Computed values

HSE06 gives V_O–F complex near the a-SiO$_2$/a-InGaZnO$_4$ interface (depth in a-InGaZnO$_4$ = 6.3 Å, relative to interface 2) (remark: one site in one model; an unsure charge correction; a lower structure may be missing; not checked against measurements) a binding energy (positive if bound) relative to interstitial F 5.1 Å into the amorphous InGaZnO$_4$, Fermi level at the VBM of amorphous InGaZnO$_4$ of 1.61 eV and a F dissociation energy to interstitial F 5.1 Å into a-InGaZnO$_4$, E$_F$ at mid-gap of a-InGaZnO$_4$ of 1.61 eV.